Simulation summary

* CoAu4Al4 in Cmmm: r2SCAN E_f -0.3 eV/atom
* Zr36Au16C18PS in Pm: r2SCAN E_f -0.8 eV/atom
* HfOS in P4/nmm: HSEsol E_f -2.8 eV/atom
* Rh2PtGeBi2 in P6_3/mmc: r²SCAN+rVV10 E_f -0.2 eV/atom
* Rh5AlAs2 in Pbam, no spin: r²SCAN+rVV10 E_f -0.4 eV/atom
* LaAsTe in Pnma: r²SCAN+rVV10 E_f -1.5 eV/atom
* Cd16S15 in I-43m: r²SCAN+rVV10 E_f -0.7 eV/atom
* Ba8Ge19WSi12O72 in Pm: r2SCAN E_f -2.5 eV/atom